Simulation summary

Formula & Symmetry & System & Method & Result \\
\hline
tetragonal LuMn₄Si₂ & P4₂/mnm, No. 136 & (110) slab & DFT-r2SCAN & surface energy 1.8 J m⁻² \\
monoclinic In₂NbO₅ & P2₁/c, No. 14 & - & DFT-r2SCAN & volume per atom 14 A^3/atom \\
HfSiF8 & P42/m & - & r²SCAN+rVV10 & volume per atom 15 A^3/atom \\
TiV5Ga2 & P-4m2 & - & DFT-PBEsol & bulk modulus B 172 GPa \\